Calculated properties

## Si(100)-(2×1), with one H on each dimer atom, band of the symmetric C-H stretch of CH2 bonded to C and N (one mode per cell) at the reacting site after the step Si-H* + Hf(NEtMe)4 → Si-Hf(NEtMe)3* + HNEtMe, 1.2 nm² cell
PBEsol results
remark: not checked against measurements; the product may have lower forms
surface-normal component of the infrared intensity per cell: 2.4 km/mol

## H-passivated Si₀.₅Ge₀.₅(100)-2×1 surface with one H atom per dimer atom, band of the bend of GeH bonded to Ge and two Si (2 modes per cell) at the reacting site before the step Si-H* + HfCl4 → Si-HfCl3* + HCl, 1.2 nm² cell
r2SCAN+rVV10 results
remark: not checked against measurements; this method's intensities are noisy on Si and Ge, and weak ones by twofold or more; one random arrangement of the alloy
surface-normal component of the infrared intensity per cell: 0.2 km/mol

## hydroxylated m-HfO₂(-111) with 2.3 terminal and 2.3 bridging OH groups per nm², band of the Si-O stretch of O bonded to Hf and Si (mixed with the skeletal bend at Si bonded to three C and O; bend of OH bonded to two Hf; one mode per cell) at the reacting site after the step O-H* + SiMe3Cl → O-SiMe3* + HCl, 1.3 nm² cell
rev-vdW-DF2 results
remark: not checked against measurements; the product may have lower forms
surface-normal component of the infrared intensity per cell: 230 km/mol

## alpha-cristobalite SiO₂ (101) surface carrying 4.9 × 10¹⁴ single silanols/cm², band of the bend of OH bonded to Si (the higher in wavenumber of 2 such; one mode per cell) at the reacting site after the step O-HfCl3* + NH3 → O-HfCl2(NH2)* + HCl (earlier: HfCl4 binds at O-H and loses Cl as HCl), 1.6 nm² cell
rev-vdW-DF2 results
remark: not checked against measurements; the product may have lower forms
surface-normal component of the infrared intensity per cell: 15 km/mol